{"formula": "rhombohedral Na5LiO6", "sg": "R32", "xc": "RPA@r2SCAN", "remark": "doubtful: it includes the strain energy of another functional's geometry", "energy of mixing from LiO and NaO in the P-6m2 structure [meV/atom]": 63.00}
{"formula": "tetragonal TaV2W3(101) slab", "sg": "P4/mmm", "case": "film 11.8 angstroms in thickness", "xc": "r²SCAN", "density of states within about 0.2 eV of the Fermi level [states/eV per atom]": 0.817}
{"formula": "tetragonal Cd2SnGeAs4(100) slab", "sg": "I-4", "case": "film 15.1 angstroms in thickness", "xc": "GGA-PBEsol", "electron affinity [eV]": 4.15}
{"formula": "CaScB4", "sg": "P6/mmm", "case": "(11-20) surface, 6.3 Å film", "xc": "HSE", "work function [eV]": 2.94}
{"formula": "monoclinic Nb5Fe", "sg": "C2/m", "xc": "r²SCAN", "net magnetic moment [μB per atom]": 0.09}
{"formula": "orthorhombic HfTa5W6(001) slab", "sg": "Immm", "case": "film 6.8 angstroms in thickness", "xc": "r²SCAN", "surface energy [J/m²]": 3.14}
{"formula": "monoclinic InAl3AsSb3", "sg": "Cm", "xc": "HSEsol", "theoretical band gap [eV]": 0.99}
{"formula": "hexagonal LaPdSi(11-20) slab", "sg": "P63/mmc", "case": "film 4.2 angstroms in thickness", "xc": "GGA-PBEsol", "theoretical band gap [eV]": 0.00}
{"formula": "tetragonal Hf5In", "sg": "P4/mmm", "xc": "PET-OMat-S (machine-learned potential)", "lowest optical phonon at the zone centre (negative if imaginary) [cm⁻¹]": 47.33}
{"formula": "orthorhombic InGaSSe(100) slab", "sg": "Pmn21", "case": "film 5.8 angstroms in thickness", "xc": "DFT-LDA", "ionization potential [eV]": 5.70}
{"formula": "orthorhombic CuHgSI(010) slab", "sg": "Pna21", "case": "film 8.3 angstroms in thickness", "xc": "r²SCAN", "electron affinity [eV]": 4.12}
{"formula": "hexagonal perovskite barium nickelate", "xc": "PBEsol+DMFT", "largest lasting moment of a d shell in the paramagnet [μB]": 0.050, "largest instantaneous moment of a d shell [μB]": 1.181}